Simulation summary

Formula, Space group, System, Functional, Remark, Result
beta-Si3N4, P6_3/m, "Ta substituting for Si, net spin 1 μB at charge -2 and 0 μB at charge -3", DD-r²SCAN, -, transition level ε(2-/3-) measured from the VBM 6.08 eV; transition level ε(2-/3-) measured down from the CBM 0.87 eV
reaction Ni(acac)2* → Ni(CH3C(O)CC(CH3)O)(acac)* + H* on Al/Ni-terminated NiAl(110) precovered with 1.8 acac per nm², -, "1.64 nm² cell, acac: acetylacetonate", RPBE//rev-vdW-DF2, it binds differently on the clean surface, "ΔE_a,app (covered − clean), with gas-phase reference states 0.42 eV"
"HI* + O* → OH* + I* on CoAl (110), mixed Al–Co terminated surface", -, -, rev-vdW-DF2, this method missed its lab check; no saddle was found on the path, energy of the highest point on the proposed path relative to the reactants adsorbed separately 0.09 eV
polar orthorhombic (Pca21) HfO2 with Al on 6.25% of the cation sites and Ta on 6.25% of the cation sites, -, "(001) film at 0% biaxial strain, one quasi-random Hf28Al2Ta2O64 cell, single domain, axis 1 the long one and 3 along the polarization as counted from fluorite", GGA-PBEsol, not checked against measurements, elastic stiffness coefficient c11 (Voigt notation) 342 GPa; elastic stiffness coefficient c22 (Voigt notation) 387 GPa; elastic stiffness coefficient c33 (Voigt notation) 389 GPa; elastic stiffness coefficient c23 (Voigt notation) 130 GPa; elastic stiffness coefficient c13 (Voigt notation) 102 GPa; elastic stiffness coefficient c12 (Voigt notation) 130 GPa
AbA BcB-stacked MoSe2 bilayer at 0° twist, -, "under a vertical pressure of 4 GPa, sites lettered from the bottom, anions in capitals", optB86b-vdW, not checked against measurements; sensitive to the choice of valence shells, interlayer distance between facing atomic planes 2.824 Å
"isolated Bi atom on substrate-free 1H-WS2 single layer with a through-thickness S divacancy, one S atom missing from each face at the same lateral site", -, -, r²SCAN+rVV10, this method missed its lab check, "energy of the transition state for crossing the sheet, with the free atom as zero 3.07 eV; saddle-point energy for Bi permeation through the sheet, relative to bulk Bi 5.62 eV; energy change from an adatom on the pristine sheet to the transition state for crossing the sheet 3.35 eV"
InGaZnO4 in a low-density amorphous state at 5.53 g/cm³, -, "In atom (neighbours O at 2.08, 2.12, 2.13, 2.15 and 2.25 Å; nearest metal Zn at 2.95 Å; 6.61 Å from the defect) at an O vacancy holding one H (charge 0; as H on metal; the missing O was bonded to 1 In, 1 Ga and 1 Zn; nearest metals Zn at 1.8 Å, In at 2.4 Å, Ga at 2.8 Å, In at 3.2 Å and Zn at 3.4 Å)", LAK on r²SCAN geometries, a learned potential made the glass; it may ionize in a larger cell; this form is never the stable one in HSE06, site-projected s spin magnetisation (PAW sphere) 0.002 electrons; p-orbital spin population in the atom's PAW sphere 0.000 electrons; d-orbital spin population in the atom's PAW sphere 0.000 electrons
ordered Hf0.5Zr0.5O2, Pc, "H in an interstitial position, polar orthorhombic phase, Hf and Zr in alternate (001) planes, charge 0, spin 1/2, about C1 symmetry, nucleus: O with 2 Zr at 2.12 to 2.29 Å and 2 Hf at 2.13 to 2.20 Å, 2.29 Å from the atom with the most spin", DD-PBE0 on HSE06 geometries, this charge is never the stable one, isotropic ¹⁷O hyperfine constant A_iso -4.82 MHz; A_dip(¹⁷O) (A∥ = A_iso + 2A_dip) -3.06 MHz; ¹⁷O quadrupolar coupling constant C_Q -1.25 MHz; Voronoi atomic spin population ρ 0.030 electrons
pristine RuAl(110), -, "W atom (bonded to O and 4 Cl, and to 2 Ru of the surface) of intact adsorbed WOCl4, coverage 1.00 per nm²", RPBE ΔSCF on r²SCAN+rVV10 geometries, "its lab check passed, but had no case like this; its calibration, in a metal, may not carry over; at best metastable, as a reacted form is lower; less sure for a transition metal in a compound", "E_B(W 4f7/2) (E_F = 0, calibrated to one experimental line) 32.80 eV"
the reaction HF* → F* + H* on Mo(110), -, -, harmonic transition-state theory on rev-vdW-DF2, this method missed its lab check on barriers, "log10 of the forward rate constant in s⁻¹ at 200 °C 12.2; log10 of the forward rate constant in s⁻¹ at 300 °C 12.2; log10 of the forward rate constant in s⁻¹ at 400 °C 12.2; log10 of the reverse rate constant in s⁻¹ at 300 °C, per site at unit coverages -1.6; log₁₀ of the surface reaction probability per collision from the gas phase at 300 °C -0.1"
antipolar orthorhombic (Pbca) ZrO2 with Y on 6.25% of the cation sites and compensating vacancies on 1.56% of the O sites, -, "clamped to the polar phase's (001) plane at +1% biaxial strain, in its own lowest orientation, one quasi-random Zr30Y2O63 cell", r²SCAN+rVV10, -, "effective coordination number of Y 6.4; d_mean(Y), bond length 2.264 Å; effective coordination number of Zr 6.7; d_mean(Zr), bond length 2.153 Å; effective coordination number of O 3.4; d_mean(O), bond length 2.155 Å"
gas-phase ion-pair formation e⁻ + Ni(iPr-amd) → Ni⁻ + iPr-amd⁺ (rearranged) + e⁻, -, "iPr-amd: N,N'-diisopropylacetamidinato", B2GP-PLYP-D3(BJ)//ωB97X-D3(BJ), not checked against measurements, 0 K thermochemical limit for the reaction 7.83 eV